DFT results

Ni₃PdAl₄ [P4/mmm, No. 123] was studied in r2SCAN meta-GGA (remark: metallic, and in good metals electrons carry most of the heat), where its B/G ratio equals 2.34, its longitudinal sound velocity equals 6.47 km s⁻¹, its S-wave velocity V_S equals 3.37 km s⁻¹, its Debye sound velocity v_D equals 3.77 km s⁻¹, its Debye temperature T_D equals 485 K and its κ_L,min equals 1.4 W/(m K).

CsLiPuCl₆ [P3̄1c, No. 163] was studied in r²SCAN+rVV10, where its B/G ratio equals 2.70, its longitudinal sound velocity equals 2.60 km s⁻¹, its S-wave velocity V_S equals 1.30 km s⁻¹, its Debye sound velocity v_D equals 1.45 km s⁻¹, its Debye temperature T_D equals 135 K and its κ_L,min equals 0.28 W/(m K).

Within r²SCAN+U, Mn2VO3(PO4) [Cm] is found to have a B/G ratio of 2.58, a longitudinal sound velocity of 6.10 km s⁻¹, a S-wave velocity V_S of 3.09 km s⁻¹, a Debye sound velocity v_D of 3.46 km s⁻¹, a Debye temperature T_D of 449 K and a κ_L,min of 1.3 W/(m K).

SrAg₆Si₂ [P4/mmm, No. 123] was studied in r2SCAN meta-GGA (remark: metallic, and in good metals electrons carry most of the heat), where its B/G ratio equals 2.62, its longitudinal sound velocity equals 4.11 km s⁻¹, its S-wave velocity V_S equals 2.07 km s⁻¹, its Debye sound velocity v_D equals 2.32 km s⁻¹, its Debye temperature T_D equals 259 K and its κ_L,min equals 0.64 W/(m K).

Within r2SCAN meta-GGA, Zr₅Co₄Zn [P4/mmm, No. 123] (remark: metallic, and in good metals electrons carry most of the heat) is found to have a B/G ratio of 2.05, a longitudinal sound velocity of 5.34 km s⁻¹, a S-wave velocity V_S of 2.90 km s⁻¹, a Debye sound velocity v_D of 3.24 km s⁻¹, a Debye temperature T_D of 376 K and a κ_L,min of 0.94 W/(m K).

Within r²SCAN+U, inverse spinel MgFe₂O₄ [Imma, No. 74] is found to have a B/G ratio of 2.21, a longitudinal sound velocity of 8.08 km s⁻¹, a S-wave velocity V_S of 4.30 km s⁻¹, a Debye sound velocity v_D of 4.80 km s⁻¹, a Debye temperature T_D of 653 K and a κ_L,min of 1.9 W/(m K).

Within r²SCAN+rVV10, C10H26IKN2O6 [P-1] is found to have a B/G ratio of 2.28, a longitudinal sound velocity of 3.75 km s⁻¹, a S-wave velocity V_S of 1.97 km s⁻¹, a Debye sound velocity v_D of 2.20 km s⁻¹, a Debye temperature T_D of 316 K and a κ_L,min of 0.99 W/(m K).

Zr₃Ir₂PdIn₂Al [Amm2, No. 38] was studied in r2SCAN meta-GGA (remark: metallic, and in good metals electrons carry most of the heat), where its B/G ratio equals 2.34, its longitudinal sound velocity equals 4.78 km s⁻¹, its S-wave velocity V_S equals 2.49 km s⁻¹, its Debye sound velocity v_D equals 2.79 km s⁻¹, its Debye temperature T_D equals 314 K and its κ_L,min equals 0.78 W/(m K).

Within r2SCAN meta-GGA, YTa₆Sn₆ [P6/mmm, No. 191] (remark: metallic, and in good metals electrons carry most of the heat) is found to have a B/G ratio of 1.55, a longitudinal sound velocity of 4.75 km s⁻¹, a S-wave velocity V_S of 2.80 km s⁻¹, a Debye sound velocity v_D of 3.10 km s⁻¹, a Debye temperature T_D of 334 K and a κ_L,min of 0.75 W/(m K).

Within r2SCAN meta-GGA, Sr₄YZn₅ [P4/mmm, No. 123] (remark: metallic, and in good metals electrons carry most of the heat) is found to have a B/G ratio of 1.56, a longitudinal sound velocity of 3.65 km s⁻¹, a S-wave velocity V_S of 2.15 km s⁻¹, a Debye sound velocity v_D of 2.38 km s⁻¹, a Debye temperature T_D of 234 K and a κ_L,min of 0.48 W/(m K).

Within r²SCAN+U, Co₂Pd₂O₇ [Fd3̄m, No. 227] (remark: metallic, and in good metals electrons carry most of the heat) is found to have a B/G ratio of 2.21, a longitudinal sound velocity of 6.61 km s⁻¹, a S-wave velocity V_S of 3.51 km s⁻¹, a Debye sound velocity v_D of 3.92 km s⁻¹, a Debye temperature T_D of 540 K and a κ_L,min of 1.6 W/(m K).

BaHf(BO₃)₂ [R3̄c, No. 167] was studied in r2SCAN meta-GGA, where its B/G ratio equals 2.63, its longitudinal sound velocity equals 5.22 km s⁻¹, its S-wave velocity V_S equals 2.62 km s⁻¹, its Debye sound velocity v_D equals 2.94 km s⁻¹, its Debye temperature T_D equals 372 K and its κ_L,min equals 1.1 W/(m K).

La₂Mg₄RuPt [Amm2, No. 38] was studied in r2SCAN meta-GGA (remark: metallic, and in good metals electrons carry most of the heat), where its B/G ratio equals 2.21, its longitudinal sound velocity equals 3.87 km s⁻¹, its S-wave velocity V_S equals 2.06 km s⁻¹, its Debye sound velocity v_D equals 2.30 km s⁻¹, its Debye temperature T_D equals 239 K and its κ_L,min equals 0.54 W/(m K).

NiPd₄Pt [C2/m, No. 12] was studied in r2SCAN meta-GGA (remark: metallic, and in good metals electrons carry most of the heat), where its B/G ratio equals 2.98, its longitudinal sound velocity equals 4.64 km s⁻¹, its S-wave velocity V_S equals 2.23 km s⁻¹, its Debye sound velocity v_D equals 2.51 km s⁻¹, its Debye temperature T_D equals 306 K and its κ_L,min equals 0.85 W/(m K).

FeCoGe₄ [Cmmm, No. 65] was studied in r2SCAN meta-GGA (remark: metallic, and in good metals electrons carry most of the heat), where its B/G ratio equals 1.92, its longitudinal sound velocity equals 5.44 km s⁻¹, its S-wave velocity V_S equals 3.02 km s⁻¹, its Debye sound velocity v_D equals 3.36 km s⁻¹, its Debye temperature T_D equals 392 K and its κ_L,min equals 0.98 W/(m K).

Within r2SCAN meta-GGA, SrTiTeO₆ [P312, No. 149] is found to have a B/G ratio of 2.18, a longitudinal sound velocity of 5.91 km s⁻¹, a S-wave velocity V_S of 3.15 km s⁻¹, a Debye sound velocity v_D of 3.52 km s⁻¹, a Debye temperature T_D of 436 K and a κ_L,min of 1.2 W/(m K).

Within r2SCAN meta-GGA, ZrMn₆Ge₆ [P6/mmm, No. 191] (remark: metallic, and in good metals electrons carry most of the heat) is found to have a B/G ratio of 1.41, a longitudinal sound velocity of 6.03 km s⁻¹, a S-wave velocity V_S of 3.64 km s⁻¹, a Debye sound velocity v_D of 4.02 km s⁻¹, a Debye temperature T_D of 495 K and a κ_L,min of 1.3 W/(m K).

Within r2SCAN meta-GGA, ErMg₂ Laves phase (remark: metallic, and in good metals electrons carry most of the heat) is found to have a B/G ratio of 1.75, a longitudinal sound velocity of 4.16 km s⁻¹, a S-wave velocity V_S of 2.37 km s⁻¹, a Debye sound velocity v_D of 2.64 km s⁻¹, a Debye temperature T_D of 267 K and a κ_L,min of 0.57 W/(m K).

Sc₃CuO [P4/mbm, No. 127] was studied in r2SCAN meta-GGA (remark: metallic, and in good metals electrons carry most of the heat), where its B/G ratio equals 1.63, its longitudinal sound velocity equals 6.77 km s⁻¹, its S-wave velocity V_S equals 3.93 km s⁻¹, its Debye sound velocity v_D equals 4.36 km s⁻¹, its Debye temperature T_D equals 515 K and its κ_L,min equals 1.3 W/(m K).

Within r2SCAN meta-GGA, La₃Cu₂Sn₂ [Immm, No. 71] (remark: metallic, and in good metals electrons carry most of the heat) is found to have a B/G ratio of 2.38, a longitudinal sound velocity of 3.76 km s⁻¹, a S-wave velocity V_S of 1.95 km s⁻¹, a Debye sound velocity v_D of 2.18 km s⁻¹, a Debye temperature T_D of 215 K and a κ_L,min of 0.47 W/(m K).

MnCr₂Se₂S₂ [F4̄3m, No. 216] was studied in r2SCAN meta-GGA, where its B/G ratio equals 2.39, its longitudinal sound velocity equals 5.22 km s⁻¹, its S-wave velocity V_S equals 2.70 km s⁻¹, its Debye sound velocity v_D equals 3.02 km s⁻¹, its Debye temperature T_D equals 332 K and its κ_L,min equals 0.80 W/(m K).

Nb₁₄MoPt [P4/mmm, No. 123] was studied in r2SCAN meta-GGA (remark: metallic, and in good metals electrons carry most of the heat), where its B/G ratio equals 3.25, its longitudinal sound velocity equals 5.35 km s⁻¹, its S-wave velocity V_S equals 2.50 km s⁻¹, its Debye sound velocity v_D equals 2.81 km s⁻¹, its Debye temperature T_D equals 322 K and its κ_L,min equals 0.85 W/(m K).

Sr₂CoPtN [P4/mmm, No. 123] was studied in r2SCAN meta-GGA (remark: metallic, and in good metals electrons carry most of the heat), where its B/G ratio equals 1.92, its longitudinal sound velocity equals 4.25 km s⁻¹, its S-wave velocity V_S equals 2.36 km s⁻¹, its Debye sound velocity v_D equals 2.63 km s⁻¹, its Debye temperature T_D equals 287 K and its κ_L,min equals 0.67 W/(m K).

Within r2SCAN meta-GGA, Sc₄SnBiN [Cmcm, No. 63] (remark: metallic, and in good metals electrons carry most of the heat) is found to have a B/G ratio of 1.89, a longitudinal sound velocity of 4.96 km s⁻¹, a S-wave velocity V_S of 2.77 km s⁻¹, a Debye sound velocity v_D of 3.08 km s⁻¹, a Debye temperature T_D of 334 K and a κ_L,min of 0.77 W/(m K).

CaLa₂Pd₄Ge₃ [P4̄m2, No. 115] was studied in r2SCAN meta-GGA (remark: metallic, and in good metals electrons carry most of the heat), where its B/G ratio equals 4.13, its longitudinal sound velocity equals 3.96 km s⁻¹, its S-wave velocity V_S equals 1.69 km s⁻¹, its Debye sound velocity v_D equals 1.91 km s⁻¹, its Debye temperature T_D equals 207 K and its κ_L,min equals 0.54 W/(m K).

CH₄O₇P₂Pu [P1̄, No. 2] was studied in r²SCAN+rVV10, where its B/G ratio equals 1.84, its longitudinal sound velocity equals 4.77 km s⁻¹, its S-wave velocity V_S equals 2.68 km s⁻¹, its Debye sound velocity v_D equals 2.98 km s⁻¹, its Debye temperature T_D equals 403 K and its κ_L,min equals 1.2 W/(m K).

Within r2SCAN meta-GGA, Nb4B3C2 [Cmcm] (remark: metallic, and in good metals electrons carry most of the heat) is found to have a B/G ratio of 1.42, a longitudinal sound velocity of 8.78 km s⁻¹, a S-wave velocity V_S of 5.29 km s⁻¹, a Debye sound velocity v_D of 5.85 km s⁻¹, a Debye temperature T_D of 792 K and a κ_L,min of 2.2 W/(m K).

C₅H₆AgClN₂O₄ [P1̄, No. 2] was studied in r²SCAN+rVV10, where its B/G ratio equals 3.01, its longitudinal sound velocity equals 3.40 km s⁻¹, its S-wave velocity V_S equals 1.63 km s⁻¹, its Debye sound velocity v_D equals 1.83 km s⁻¹, its Debye temperature T_D equals 248 K and its κ_L,min equals 0.76 W/(m K).

CoPt₂Sn₄ [R3̄m, No. 166] was studied in r2SCAN meta-GGA (remark: metallic, and in good metals electrons carry most of the heat), where its B/G ratio equals 2.65, its longitudinal sound velocity equals 3.89 km s⁻¹, its S-wave velocity V_S equals 1.95 km s⁻¹, its Debye sound velocity v_D equals 2.19 km s⁻¹, its Debye temperature T_D equals 238 K and its κ_L,min equals 0.58 W/(m K).

Pd₅B [P2₁/c, No. 14] was studied in r2SCAN meta-GGA (remark: metallic, and in good metals electrons carry most of the heat), where its B/G ratio equals 3.96, its longitudinal sound velocity equals 4.61 km s⁻¹, its S-wave velocity V_S equals 2.01 km s⁻¹, its Debye sound velocity v_D equals 2.27 km s⁻¹, its Debye temperature T_D equals 281 K and its κ_L,min equals 0.83 W/(m K).

LaIrPtSi₂ [P4/nmm, No. 129] was studied in r2SCAN meta-GGA (remark: metallic, and in good metals electrons carry most of the heat), where its B/G ratio equals 1.90, its longitudinal sound velocity equals 5.10 km s⁻¹, its S-wave velocity V_S equals 2.84 km s⁻¹, its Debye sound velocity v_D equals 3.16 km s⁻¹, its Debye temperature T_D equals 360 K and its κ_L,min equals 0.88 W/(m K).

Y₂FeIrAl₄ [Amm2, No. 38] was studied in r2SCAN meta-GGA (remark: metallic, and in good metals electrons carry most of the heat), where its B/G ratio equals 1.92, its longitudinal sound velocity equals 5.20 km s⁻¹, its S-wave velocity V_S equals 2.88 km s⁻¹, its Debye sound velocity v_D equals 3.21 km s⁻¹, its Debye temperature T_D equals 360 K and its κ_L,min equals 0.86 W/(m K).